crystal & symmetry & case & theory & remark & result \\
\hline
Ge₄SSeTe₂ & R3̄m & - & v2-sregTM & - & CBM effective mass 0.10 m_e \\
B₂PSb & R3m & - & r2SCAN meta-GGA & - & ΔE_f 0.08 eV atom⁻¹ \\
Au₂SnSb & R3̄m & - & optB88-vdW & - & elastic stiffness c13 63.73 GPa; elastic stiffness c33 75.96 GPa; elastic stiffness c44 33.49 GPa; polycrystalline Poisson's ratio ν (Hill average) 0.395; aggregate compressional wave velocity V_P 2.878 km/s; polycrystalline shear wave velocity 1.198 km/s \\
Mg₂ScPd₃ & P4/mmm & +1.5% strain applied along the [110] axis & r²SCAN+SOC & - & average volume per atom 16.6 A^3/atom \\
Hf₂ZrTa₃Mn₆ & Cmmm & - & r2SCAN meta-GGA & without LO-TO splitting & maximum zone-center phonon frequency (no LO-TO splitting) 280 cm^-1 \\
chalcopyrite BeGeAs₂ & - & - & HSE06 hybrid DFT & - & ΔE_f -0.26 eV atom⁻¹ \\
Pt₉AlGa₂ & P3̄m1 & - & DFT (PBEsol) & - & average volume per atom 14.7 A^3/atom \\
CuHg₂ScSe₄ & I4̄ & - & HSE06 hybrid DFT & - & calculated E_g (direct) 1.623 eV \\
L11 PdAg & - & - & BLYP & - & near-Fermi-level density of states (DOS, window half-width ≈ 0.4 eV) 0.494 states/eV per atom \\
RbZn₅ & P6/mmm & - & r²SCAN+SOC & - & ΔE_f 0.10 eV atom⁻¹ \\
La₃CuGa₂ & P4/mmm & - & SOGGA & - & average volume per atom 24.3 A^3/atom \\
W3Te & Pm-3n & - & DFT (PBEsol) & - & average volume per atom 16.8 A^3/atom \\